Simulation summary

crystal	system	functional	remark	result
gaseous Nb(NH2)2	name: diamidoniobium	binary-encounter-Bethe (BEB) theory on G0W0 levels//ωB97X-D3(BJ)	not checked against measurements	electron-impact ionization rate constant (Maxwellian EEDF, T_e = 2 eV) 1.7e-15 m³/s; electron-impact ionization rate constant (Maxwellian EEDF, T_e = 3 eV) 8.1e-15 m³/s; electron-impact ionization rate constant (Maxwellian EEDF, T_e = 5 eV) 3.3e-14 m³/s; electron-impact ionization rate constant (Maxwellian EEDF, T_e = 10 eV) 1.2e-13 m³/s
gaseous [CuI]2	name: copper monoiodide dimer	binary-encounter-Bethe (BEB) theory on Hartree-Fock orbitals with an ωB97M-V threshold	not checked against measurements	electron-impact ionization rate constant (Maxwellian EEDF, T_e = 2 eV) 7.1e-16 m³/s
gaseous ScCl2(NMe2)	name: dichloro(dimethylamido)scandium	binary-encounter-Bethe (BEB) theory on Hartree-Fock orbitals with an ωB97M-V threshold	not checked against measurements	electron-impact ionization rate constant (Maxwellian EEDF, T_e = 2 eV) 3.9e-16 m³/s; electron-impact ionization rate constant (Maxwellian EEDF, T_e = 3 eV) 3.3e-15 m³/s; electron-impact ionization rate constant (Maxwellian EEDF, T_e = 5 eV) 2.2e-14 m³/s; electron-impact ionization rate constant (Maxwellian EEDF, T_e = 10 eV) 1.2e-13 m³/s
gaseous Cu(O2CH)	name: (formato)copper	binary-encounter-Bethe (BEB) theory on G0W0 levels//ωB97X-D3(BJ)	not checked against measurements	electron-impact ionization rate constant (Maxwellian EEDF, T_e = 2 eV) 1.9e-16 m³/s; electron-impact ionization rate constant (Maxwellian EEDF, T_e = 3 eV) 1.5e-15 m³/s; electron-impact ionization rate constant (Maxwellian EEDF, T_e = 5 eV) 1e-14 m³/s; electron-impact ionization rate constant (Maxwellian EEDF, T_e = 10 eV) 5.4e-14 m³/s
gaseous Zn(nPr)	name: propylzinc	binary-encounter-Bethe (BEB) theory on G0W0 levels//ωB97X-D3(BJ)	not checked against measurements	electron-impact ionization rate constant (Maxwellian EEDF, T_e = 2 eV) 7.4e-16 m³/s; electron-impact ionization rate constant (Maxwellian EEDF, T_e = 3 eV) 4.1e-15 m³/s; electron-impact ionization rate constant (Maxwellian EEDF, T_e = 5 eV) 2.1e-14 m³/s; electron-impact ionization rate constant (Maxwellian EEDF, T_e = 10 eV) 9.4e-14 m³/s
gaseous InH(NMe3)	name: hydrido(trimethylamine)indium	binary-encounter-Bethe (BEB) theory on G0W0 levels//ωB97X-D3(BJ)	not checked against measurements	electron-impact ionization rate constant (Maxwellian EEDF, T_e = 2 eV) 1.5e-15 m³/s; electron-impact ionization rate constant (Maxwellian EEDF, T_e = 3 eV) 7.5e-15 m³/s; electron-impact ionization rate constant (Maxwellian EEDF, T_e = 5 eV) 3.3e-14 m³/s; electron-impact ionization rate constant (Maxwellian EEDF, T_e = 10 eV) 1.4e-13 m³/s
gaseous GeOBr	name: bromooxogermanium	binary-encounter-Bethe (BEB) theory on G0W0 levels//ωB97X-D3(BJ)	not checked against measurements	electron-impact ionization rate constant (Maxwellian EEDF, T_e = 2 eV) 2.2e-16 m³/s; electron-impact ionization rate constant (Maxwellian EEDF, T_e = 3 eV) 2e-15 m³/s; electron-impact ionization rate constant (Maxwellian EEDF, T_e = 5 eV) 1.3e-14 m³/s; electron-impact ionization rate constant (Maxwellian EEDF, T_e = 10 eV) 6.6e-14 m³/s
gaseous SiMe4	name: tetramethylsilane	binary-encounter-Bethe (BEB) theory on G0W0 levels//ωB97X-D3(BJ)	not checked against measurements	electron-impact ionization rate constant (Maxwellian EEDF, T_e = 2 eV) 2.9e-16 m³/s; electron-impact ionization rate constant (Maxwellian EEDF, T_e = 3 eV) 2.8e-15 m³/s; electron-impact ionization rate constant (Maxwellian EEDF, T_e = 5 eV) 2.1e-14 m³/s; electron-impact ionization rate constant (Maxwellian EEDF, T_e = 10 eV) 1.1e-13 m³/s
gaseous VI2	name: vanadium diiodide	binary-encounter-Bethe (BEB) theory on G0W0 levels//ωB97X-D3(BJ)	not checked against measurements	electron-impact ionization rate constant (Maxwellian EEDF, T_e = 2 eV) 8e-16 m³/s; electron-impact ionization rate constant (Maxwellian EEDF, T_e = 3 eV) 5.8e-15 m³/s; electron-impact ionization rate constant (Maxwellian EEDF, T_e = 5 eV) 3.2e-14 m³/s; electron-impact ionization rate constant (Maxwellian EEDF, T_e = 10 eV) 1.3e-13 m³/s
gaseous Sc(OH)(OEt)2	name: diethoxo(hydroxo)scandium	binary-encounter-Bethe (BEB) theory on G0W0 levels//ωB97X-D3(BJ)	not checked against measurements	electron-impact ionization rate constant (Maxwellian EEDF, T_e = 2 eV) 4.7e-16 m³/s; electron-impact ionization rate constant (Maxwellian EEDF, T_e = 3 eV) 4e-15 m³/s; electron-impact ionization rate constant (Maxwellian EEDF, T_e = 5 eV) 2.7e-14 m³/s; electron-impact ionization rate constant (Maxwellian EEDF, T_e = 10 eV) 1.4e-13 m³/s
gaseous SbMe2Ph	name: dimethyl(phenyl)antimony	binary-encounter-Bethe (BEB) theory on G0W0 levels//ωB97X-D3(BJ)	not checked against measurements	electron-impact ionization rate constant (Maxwellian EEDF, T_e = 2 eV) 1.1e-15 m³/s; electron-impact ionization rate constant (Maxwellian EEDF, T_e = 3 eV) 7.6e-15 m³/s; electron-impact ionization rate constant (Maxwellian EEDF, T_e = 5 eV) 4.3e-14 m³/s; electron-impact ionization rate constant (Maxwellian EEDF, T_e = 10 eV) 2e-13 m³/s
gaseous AlMe(NHtBu)	name: (tert-butylamido)(methyl)aluminium	binary-encounter-Bethe (BEB) theory on G0W0 levels//ωB97X-D3(BJ)	not checked against measurements	electron-impact ionization rate constant (Maxwellian EEDF, T_e = 2 eV) 9.6e-16 m³/s; electron-impact ionization rate constant (Maxwellian EEDF, T_e = 3 eV) 6e-15 m³/s; electron-impact ionization rate constant (Maxwellian EEDF, T_e = 5 eV) 3.3e-14 m³/s; electron-impact ionization rate constant (Maxwellian EEDF, T_e = 10 eV) 1.6e-13 m³/s
gaseous CClI	name: chloroiodomethylene	binary-encounter-Bethe (BEB) theory on G0W0 levels//ωB97X-D3(BJ)	not checked against measurements	electron-impact ionization rate constant (Maxwellian EEDF, T_e = 2 eV) 4.3e-16 m³/s; electron-impact ionization rate constant (Maxwellian EEDF, T_e = 3 eV) 3.2e-15 m³/s; electron-impact ionization rate constant (Maxwellian EEDF, T_e = 5 eV) 1.9e-14 m³/s; electron-impact ionization rate constant (Maxwellian EEDF, T_e = 10 eV) 8.7e-14 m³/s
gaseous WCl5(OtBu)	name: (tert-butoxo)pentachlorotungsten	binary-encounter-Bethe (BEB) theory on Hartree-Fock orbitals with an ωB97M-V threshold	not checked against measurements	electron-impact ionization rate constant (Maxwellian EEDF, T_e = 2 eV) 4.7e-16 m³/s; electron-impact ionization rate constant (Maxwellian EEDF, T_e = 3 eV) 4.6e-15 m³/s; electron-impact ionization rate constant (Maxwellian EEDF, T_e = 5 eV) 3.4e-14 m³/s; electron-impact ionization rate constant (Maxwellian EEDF, T_e = 10 eV) 1.9e-13 m³/s
gaseous SnI	name: tin monoiodide	binary-encounter-Bethe (BEB) theory on G0W0 levels//ωB97X-D3(BJ)	not checked against measurements	electron-impact ionization rate constant (Maxwellian EEDF, T_e = 2 eV) 1.4e-15 m³/s; electron-impact ionization rate constant (Maxwellian EEDF, T_e = 3 eV) 7.3e-15 m³/s; electron-impact ionization rate constant (Maxwellian EEDF, T_e = 5 eV) 3.2e-14 m³/s; electron-impact ionization rate constant (Maxwellian EEDF, T_e = 10 eV) 1.2e-13 m³/s
gaseous TaH	name: tantalum monohydride	binary-encounter-Bethe (BEB) theory on G0W0 levels//ωB97X-D3(BJ)	not checked against measurements; a ground state's spin is unsure	electron-impact ionization rate constant (Maxwellian EEDF, T_e = 2 eV) 1.6e-15 m³/s; electron-impact ionization rate constant (Maxwellian EEDF, T_e = 3 eV) 7.4e-15 m³/s; electron-impact ionization rate constant (Maxwellian EEDF, T_e = 5 eV) 2.9e-14 m³/s; electron-impact ionization rate constant (Maxwellian EEDF, T_e = 10 eV) 9.4e-14 m³/s
gaseous BH2(SiH3)	name: (silyl)borane	binary-encounter-Bethe (BEB) theory on G0W0 levels//ωB97X-D3(BJ)	not checked against measurements	electron-impact ionization rate constant (Maxwellian EEDF, T_e = 2 eV) 1.5e-16 m³/s; electron-impact ionization rate constant (Maxwellian EEDF, T_e = 3 eV) 1.5e-15 m³/s; electron-impact ionization rate constant (Maxwellian EEDF, T_e = 5 eV) 1.1e-14 m³/s; electron-impact ionization rate constant (Maxwellian EEDF, T_e = 10 eV) 5.7e-14 m³/s
gaseous Si(OMe)2(OtBu)	name: (tert-butoxo)dimethoxosilicon	binary-encounter-Bethe (BEB) theory on G0W0 levels//ωB97X-D3(BJ)	not checked against measurements	electron-impact ionization rate constant (Maxwellian EEDF, T_e = 2 eV) 5.8e-16 m³/s; electron-impact ionization rate constant (Maxwellian EEDF, T_e = 3 eV) 4.5e-15 m³/s; electron-impact ionization rate constant (Maxwellian EEDF, T_e = 5 eV) 3.1e-14 m³/s; electron-impact ionization rate constant (Maxwellian EEDF, T_e = 10 eV) 1.7e-13 m³/s
gaseous Sn(NH2)3	name: triamidotin	binary-encounter-Bethe (BEB) theory on G0W0 levels//ωB97X-D3(BJ)	not checked against measurements	electron-impact ionization rate constant (Maxwellian EEDF, T_e = 2 eV) 6.7e-16 m³/s; electron-impact ionization rate constant (Maxwellian EEDF, T_e = 3 eV) 4.2e-15 m³/s; electron-impact ionization rate constant (Maxwellian EEDF, T_e = 5 eV) 2.3e-14 m³/s; electron-impact ionization rate constant (Maxwellian EEDF, T_e = 10 eV) 1e-13 m³/s
gaseous LaCp2H	name: bis(cyclopentadienyl)hydridolanthanum	binary-encounter-Bethe (BEB) theory on G0W0 levels//ωB97X-D3(BJ)	not checked against measurements	electron-impact ionization rate constant (Maxwellian EEDF, T_e = 2 eV) 2e-15 m³/s; electron-impact ionization rate constant (Maxwellian EEDF, T_e = 3 eV) 1.2e-14 m³/s; electron-impact ionization rate constant (Maxwellian EEDF, T_e = 5 eV) 5.9e-14 m³/s; electron-impact ionization rate constant (Maxwellian EEDF, T_e = 10 eV) 2.5e-13 m³/s
gaseous CrO2Me2	name: dimethyldioxochromium	binary-encounter-Bethe (BEB) theory on G0W0 levels//ωB97X-D3(BJ)	not checked against measurements	electron-impact ionization rate constant (Maxwellian EEDF, T_e = 2 eV) 1.7e-16 m³/s; electron-impact ionization rate constant (Maxwellian EEDF, T_e = 3 eV) 1.7e-15 m³/s; electron-impact ionization rate constant (Maxwellian EEDF, T_e = 5 eV) 1.3e-14 m³/s; electron-impact ionization rate constant (Maxwellian EEDF, T_e = 10 eV) 7.7e-14 m³/s
gaseous CuCp(PH3)	name: (cyclopentadienyl)(phosphine)copper	binary-encounter-Bethe (BEB) theory on G0W0 levels//ωB97X-D3(BJ)	not checked against measurements	electron-impact ionization rate constant (Maxwellian EEDF, T_e = 2 eV) 1.1e-15 m³/s; electron-impact ionization rate constant (Maxwellian EEDF, T_e = 3 eV) 6.4e-15 m³/s; electron-impact ionization rate constant (Maxwellian EEDF, T_e = 5 eV) 3.3e-14 m³/s; electron-impact ionization rate constant (Maxwellian EEDF, T_e = 10 eV) 1.5e-13 m³/s
gaseous SiF3	name: silicon trifluoride	binary-encounter-Bethe (BEB) theory on G0W0 levels//ωB97X-D3(BJ)	not checked against measurements	electron-impact ionization rate constant (Maxwellian EEDF, T_e = 2 eV) 3.6e-17 m³/s; electron-impact ionization rate constant (Maxwellian EEDF, T_e = 3 eV) 3.9e-16 m³/s; electron-impact ionization rate constant (Maxwellian EEDF, T_e = 5 eV) 3.5e-15 m³/s; electron-impact ionization rate constant (Maxwellian EEDF, T_e = 10 eV) 2.6e-14 m³/s
gaseous TaOBr	name: bromooxotantalum	binary-encounter-Bethe (BEB) theory on G0W0 levels//ωB97X-D3(BJ)	not checked against measurements; a ground state's spin is unsure	electron-impact ionization rate constant (Maxwellian EEDF, T_e = 2 eV) 5.8e-16 m³/s; electron-impact ionization rate constant (Maxwellian EEDF, T_e = 3 eV) 3.8e-15 m³/s; electron-impact ionization rate constant (Maxwellian EEDF, T_e = 5 eV) 2.1e-14 m³/s; electron-impact ionization rate constant (Maxwellian EEDF, T_e = 10 eV) 9.2e-14 m³/s
gaseous AlH(OSiMe3)	name: hydrido(trimethylsiloxo)aluminium	binary-encounter-Bethe (BEB) theory on G0W0 levels//ωB97X-D3(BJ)	not checked against measurements	electron-impact ionization rate constant (Maxwellian EEDF, T_e = 2 eV) 6.3e-16 m³/s; electron-impact ionization rate constant (Maxwellian EEDF, T_e = 3 eV) 4.4e-15 m³/s; electron-impact ionization rate constant (Maxwellian EEDF, T_e = 5 eV) 2.7e-14 m³/s; electron-impact ionization rate constant (Maxwellian EEDF, T_e = 10 eV) 1.3e-13 m³/s
gaseous CoF(OH)	name: fluoro(hydroxo)cobalt	binary-encounter-Bethe (BEB) theory on G0W0 levels//ωB97X-D3(BJ)	not checked against measurements	electron-impact ionization rate constant (Maxwellian EEDF, T_e = 2 eV) 7.3e-17 m³/s; electron-impact ionization rate constant (Maxwellian EEDF, T_e = 3 eV) 7.6e-16 m³/s; electron-impact ionization rate constant (Maxwellian EEDF, T_e = 5 eV) 6e-15 m³/s; electron-impact ionization rate constant (Maxwellian EEDF, T_e = 10 eV) 3.6e-14 m³/s
gaseous BH2Et	name: ethylborane	binary-encounter-Bethe (BEB) theory on G0W0 levels//ωB97X-D3(BJ)	not checked against measurements	electron-impact ionization rate constant (Maxwellian EEDF, T_e = 2 eV) 1.2e-16 m³/s; electron-impact ionization rate constant (Maxwellian EEDF, T_e = 3 eV) 1.3e-15 m³/s; electron-impact ionization rate constant (Maxwellian EEDF, T_e = 5 eV) 1e-14 m³/s; electron-impact ionization rate constant (Maxwellian EEDF, T_e = 10 eV) 5.8e-14 m³/s
gaseous pyridine	-	binary-encounter-Bethe (BEB) theory on Hartree-Fock orbitals with an ωB97M-V threshold	not checked against measurements	electron-impact ionization rate constant (Maxwellian EEDF, T_e = 2 eV) 3.6e-16 m³/s; electron-impact ionization rate constant (Maxwellian EEDF, T_e = 3 eV) 2.7e-15 m³/s
gaseous Ti(tBu)(OMe)3	name: (tert-butyl)trimethoxotitanium	binary-encounter-Bethe (BEB) theory on Hartree-Fock orbitals with an ωB97M-V threshold	not checked against measurements	electron-impact ionization rate constant (Maxwellian EEDF, T_e = 2 eV) 6e-16 m³/s; electron-impact ionization rate constant (Maxwellian EEDF, T_e = 3 eV) 4.5e-15 m³/s; electron-impact ionization rate constant (Maxwellian EEDF, T_e = 5 eV) 3e-14 m³/s; electron-impact ionization rate constant (Maxwellian EEDF, T_e = 10 eV) 1.7e-13 m³/s
gaseous SbMe2	name: dimethylantimony	binary-encounter-Bethe (BEB) theory on G0W0 levels//ωB97X-D3(BJ)	not checked against measurements	electron-impact ionization rate constant (Maxwellian EEDF, T_e = 2 eV) 8.1e-16 m³/s; electron-impact ionization rate constant (Maxwellian EEDF, T_e = 3 eV) 4.7e-15 m³/s; electron-impact ionization rate constant (Maxwellian EEDF, T_e = 5 eV) 2.4e-14 m³/s; electron-impact ionization rate constant (Maxwellian EEDF, T_e = 10 eV) 1e-13 m³/s
gaseous BiH2	name: bismuth dihydride	binary-encounter-Bethe (BEB) theory on G0W0 levels//ωB97X-D3(BJ)	not checked against measurements	electron-impact ionization rate constant (Maxwellian EEDF, T_e = 2 eV) 5e-16 m³/s; electron-impact ionization rate constant (Maxwellian EEDF, T_e = 3 eV) 3.1e-15 m³/s; electron-impact ionization rate constant (Maxwellian EEDF, T_e = 5 eV) 1.6e-14 m³/s; electron-impact ionization rate constant (Maxwellian EEDF, T_e = 10 eV) 6.2e-14 m³/s
gaseous Zr(NEtMe)4	name: tetrakis(ethylmethylamido)zirconium (TEMAZ)	binary-encounter-Bethe (BEB) theory on G0W0 levels//ωB97X-D3(BJ)	not checked against measurements	electron-impact ionization rate constant (Maxwellian EEDF, T_e = 2 eV) 2.3e-15 m³/s; electron-impact ionization rate constant (Maxwellian EEDF, T_e = 3 eV) 1.4e-14 m³/s; electron-impact ionization rate constant (Maxwellian EEDF, T_e = 5 eV) 8.1e-14 m³/s; electron-impact ionization rate constant (Maxwellian EEDF, T_e = 10 eV) 3.9e-13 m³/s